Computed values

* the Σ3 (55-7)/(-1-13)[1-10] asymmetric tilt grain boundary in fcc Cu: RPBE (remark: the same calculation in r2SCAN missed its lab check; may depend on the cell's size) GBE (grain boundary energy) 0.530 J/m²
* gaseous SbI, name: antimony monoiodide: PBE0-D3(BJ)//ωB97X-D3(BJ) (remark: not checked against measurements; probably a little low, as the bonds to iodine come out too short) electron affinity (vertical) 1.49 eV, VDE of the anion 1.64 eV
* gaseous GaMe3(SMe2), name: (dimethyl sulfide)trimethylgallium: ωB97X-D3(BJ) Ga Hirshfeld charge 0.36 e, q_Hirshfeld per Me ligand -0.21 e, Hirshfeld charge on the dimethyl sulfide ligand 0.28 e
* W native oxide, modeled as a-WO₃ with 4.1 OH/nm², reaction C3H9Si* + H2 → C3H10Si + H* at a full inhibitor layer of (dimethylamino)trimethylsilane (bound by SiMe3(NMe2) + H* → SiC3H9* + C2H7N; 2.7 per nm²), in-plane cell area 1.46 nm²: r2SCAN+rVV10 (remark: one patch of a glass that a learned potential made) Bader charge on the reacting O atom in the transition state -1.03 e, Bader charge on the reacting Si atom in the transition state 2.90 e
* SiO₂ (amorphous), one CO molecule, energetically preferred site in one glass model, centered 3.05 Å from the nearest atom of the unperturbed network, closest approach C–O at 2.99 Å: rev-vdW-DF2 on r2SCAN+rVV10 geometries (remark: not checked against measurements; a learned potential made the glass) solution energy (relative to the free gas, negative if bound) -0.22 eV
* Rh [Fm-3m], free-standing 1.1 nm thick (111) film, 5 atomic layers, with 8 O atoms/nm² adsorbed in an ordered layer on the top face, 300 K, current along [10-1]: RPBE on rescaled r2SCAN geometries (remark: not checked against measurements; functionals differ widely on its moments) ballistic conductance divided by width (G_b/W) 21.5 G₀/nm, area-normalized ballistic conductance 1.49 ×10¹⁵ S/m², ballistic conductance per unit area relative to bulk 0.661, conductivity relative to bulk at the same constant relaxation time 0.444, fraction of the adsorbate-free film's ballistic conductance along the same lattice direction 0.821
* clean AlN(10-10), reaction Mg (adatom) + Al (top layer) → Mg (top layer) + Al (adatom) (an adatom's exchange into the top layer), 1.23 nm² cell: RPBE//r2SCAN+rVV10 (remark: not checked against measurements) Δ_rE 0.19 eV
* bare amorphous InGaZnO₄ substrate, surface Zn atom (bonded to 3 O, and to Cl of the adsorbate; 1.2 Å below the adsorbate-free surface's top heavy atom) beside intact adsorbed SiCl4, at a coverage of 0.86/nm²: PBEsol ΔSCF on r2SCAN+rVV10 geometries (remark: its lab check passed, but had no case like this; one small patch, and a learned potential made the glass; at best metastable, as a reacted form is lower) Zn 2p3/2 core-level shift with respect to the substrate line 1.12 eV